{"formula": "Al6AsP2Sb3", "sg": "P3m1", "xc": "r2SCAN meta-GGA", "mean electron effective mass [m_e]": 0.38}